Computed values

According to DFT (PBEsol), tetragonal Cu-Fe-Ni compound Cu3Fe2Ni5 (P4/mmm, tetragonal) (remark: doubtful: it includes the strain energy of another functional's geometry) has an enthalpy of formation of 0.08 eV/atom.
At the PBEsol+D3(BJ) level, Mg4SSeTe2 (P-42m) (remark: doubtful: it includes the strain energy of another functional's geometry) shows an enthalpy of formation of -1.01 eV/atom.
According to SevenNet-l3i5 (machine-learned potential), orthorhombic W-Ag compound WAg (Cmmm, orthorhombic) has an enthalpy of formation of 0.70 eV/atom.
At the PET-OMat-S (machine-learned potential) level, monoclinic silver bismuth sulfide Ag2BiS3 (P21/c, monoclinic) shows an enthalpy of formation of -0.14 eV/atom.